SiI3 adsorbed on Mo/Si-terminated tetragonal MoSi2(110)
functional: optB88-vdW//rev-vdW-DF2
remark: the same calculation in rev-vdW-DF2 missed its lab check
formation energy (against HI(g), SiH4(g) and H2(g)): -4.96 eV

bare α-Al2O3(0001), ordered monolayer of the thiol C18H38S (R-SH → RS* + H*, R = octadecyl, H* on a surface anion), 5.11 molecules per nm², 1 per cell
functional: rev-vdW-DF2
remark: this kind of calculation missed its lab check; such tilts were far too large
tilt of the tails from the surface normal: 31 degrees

(-111)-oriented monoclinic HfO₂ after surface hydroxylation (2.3 × 10¹⁴ terminal and 2.3 × 10¹⁴ bridging OH groups/cm²), C atom (in C4H13N2OZr; bonded to 3 H and N; one of 4 alike) of the adsorbed product of the step O-Zr(NMe2)3* + H2O → O-Zr(NMe2)2(OH)* + HNMe2 (earlier: Zr(NMe2)4 binds at O-H and loses NMe2 as HNMe2), surface concentration Γ = 0.76 nm⁻²
functional: r2SCAN ΔSCF on r2SCAN+rVV10 geometries
remark: not checked against measurements; the product may have lower forms
core-level C 1s binding-energy shift (relative to C bonded to 3 H and N in gaseous Zr(NMe2)4, a mean over 8 such atoms): -0.61 eV
initial-state part of the C 1s shift (relative to C bonded to 3 H and N in gaseous Zr(NMe2)4, a mean over 8 such atoms): 0.59 eV
final-state (screening) part of the C 1s shift (relative to C bonded to 3 H and N in gaseous Zr(NMe2)4, a mean over 8 such atoms): -1.20 eV

cobalt metal (P6₃/mmc), shear plane (0001), shear direction [1-100], remaining stresses zero
functional: PBEsol
strain energy (at 1.4% shear strain): 0.7 meV/atom
strain energy (at 3.5% shear strain): 4.4 meV/atom
strain energy (at 7% shear strain): 17.0 meV/atom
strain energy (at 8.8% shear strain): 25.5 meV/atom
strain energy (at 9.4% shear strain): 28.6 meV/atom
strain energy (at 10.5% shear strain): 34.5 meV/atom

wurtzite GaN (P63mc), B on Ga's site next to Mn on Ga's site, charge +1, spin 3/2, about C1 symmetry
functional: HSE06
net spin on all the B atoms: 0.02 electrons
net spin on all the Ga atoms: 0.09 electrons
net spin on all the Mn atoms: 3.17 electrons
net spin on all the N atoms: -0.27 electrons

indium gallium zinc oxide (P2/m), Li(Zn)-Fᵢ, Ga and Zn ordered in rows, charge +1, spin 3/2, about C1 symmetry, nucleus: F with 1 Li at 1.87 Å, 1 Ga at 1.92 Å and 1 Zn at 1.99 Å, part of the defect, 2.32 Å from the atom with the most spin
functional: HSE06
remark: in a test radical the isotropic part was over 25% off the all-electron value
principal ¹⁹F hyperfine value (smallest in size): -3.19 MHz
principal ¹⁹F hyperfine value (middle in size): 36.3 MHz
principal ¹⁹F hyperfine value (largest in size): 64.2 MHz
core-polarization part of the isotropic ¹⁹F hyperfine coupling: -22.5 MHz

IrAl (Pm-3m), Bi diffusion by exchange with a vacancy, on the Ir sublattice, in a pair with one Ir vacancy
functional: optB86b-vdW on r2SCAN geometries
remark: not checked against measurements; may not be converged with the cell's size
solute-vacancy binding energy (positive if they attract): 0.34 eV

HfB2 (P6/mmm), Cl trapped at a vacancy of Hf
functional: RPBE on rescaled r2SCAN geometries
remark: not checked against measurements
log10 of the vacancies per host atom needed to trap half of the Cl (100 °C): -100.1
log10 of the vacancies per host atom needed to trap half of the Cl (400 °C): -56.0
log10 of the vacancies per host atom needed to trap half of the Cl (800 °C): -35.6